Computed values

| compound | system | theory | remark | base-10 logarithm of the per-site net rate in s⁻¹ at 150 °C, assuming no competing reactions | base-10 logarithm of the per-site net rate in s⁻¹ at 250 °C, assuming no competing reactions | base-10 logarithm of the per-site net rate in s⁻¹ at 350 °C, assuming no competing reactions |
|---|---|---|---|---|---|---|
| amorphous SiO2 with 4.1 OH per nm² | reaction [C2H3O2]* + Mo(cht)(CO)3 → [C2H3O2]Mo(cht)(CO)2* + CO (Mo(cht)(CO)3 = tricarbonyl(cycloheptatriene)molybdenum) at a full inhibitor layer of acetic acid (bound by AcOH + OH* → C2H3O2* + H2O; 3.4 per nm²), 1.45 nm² cell, gas at 10 Pa | transition-state theory on HSE06-D3(BJ)//r²SCAN+rVV10 | not checked against measurements; an unconfirmed saddle; one patch of a glass that a learned potential made; the slab has a lower form; with estimated vibrations | -11.8 | -9.7 | -8.3 |